Simulation summary

## baddeleyite-type HfO2, S-for-O substitution (S_{O}), O site, CN = 3 (Hf), d_avg = 2.08 Å, M = 0 μB (q = +8), 1 μB (q = +7)
DD-r²SCAN results
remark: it has rearranged away from the named sites; the same atoms are lower as another defect; one charge is never the lowest (negative U); an unsure charge correction; the host also self-traps holes; such values missed their lab check
vertical optical ionization energy, hole to the valence band, initial charge state +8: 4.52 eV